Calculated properties

We ran DFT-r2SCAN on SrCoNi3O8 (space group R-3m) and found that its cell volume per atom is 12.3 Å3/atom. We ran PBEsol+D3(BJ) on C8H6Se2 (space group P21/c) (at 6 GPa) and found that its calculated smallest valence-to-conduction band gap at the same k-point is 1.899 eV. When RhNi4 (space group I4/mmm) is calculated with PBEsol+DMFT, the largest long-lived d-shell local moment in the paramagnetic state is 0.329 μ_B, the largest instantaneous d-electron local moment is 1.268 μ_B and the ratio of the quasiparticle effective mass to the band mass is 2.043. When LiHg2InSe2S2 (space group P-4) ((001)-plane biaxial strain: -1%) is calculated with DFT-r2SCAN, the orientationally averaged effective hole mass (harmonic average) is 0.335 m_0, the E_strain is 0.821 meV atom⁻¹ and the average in-plane stress (tensile positive) is -0.470 GPa.